DFT results

| Formula | Functional | Remark | Vacancy-mediated migration barrier of substitutional Fe on Cu sites along [001], as an Fe–vacancy pair [eV] | Vacancy-mediated migration barrier of substitutional Fe on Cu sites along [12̄0], as an Fe–vacancy pair [eV] | Migration energy of the Fe interstitial or interstitialcy along [12̄0] [eV] |
|---|---|---|---|---|---|
| Fe diffusion along the Σ5 (210)[001] symmetric tilt grain boundary in fcc Cu | RPBE | the same calculation in r2SCAN missed its lab check; may depend on the cell's width | 0.36 | 0.37 | 0.86 |